| crystal | symmetry | case | method | remark | tungsten-183 isotropic HFCC [MHz] |
|---|---|---|---|---|---|
| beta-Ga2O3 | - | W_Ga, charge 0, spin 3/2, on the Ga site with 6 O at a mean 2.00 Å, about Cs symmetry, nucleus: W with 6 O at 2.07 to 2.14 Å, part of the defect and with the most spin | DD-PBE0 on HSE06 geometries | transition-metal guests' couplings missed their lab check; much of the isotropic part may be the PAW potential's error; the PAW potential made test molecules' isotropic parts too large; the orbital term is left out, and may be large; the isotropic part lacks core polarization | -185 |
| monoclinic HfO2 | P2_1/c | Sr_Hf–W_Hf, charge -2, spin 1, about C1 symmetry, nucleus: W with 7 O at 1.95 to 2.24 Å, part of the defect and with the most spin | PBEsol on HSE06 geometries | transition-metal guests' couplings missed their lab check; much of the isotropic part may be the PAW potential's error; the PAW potential made test molecules' isotropic parts too large; the orbital term is left out, and may be large; the isotropic part lacks core polarization | -109 |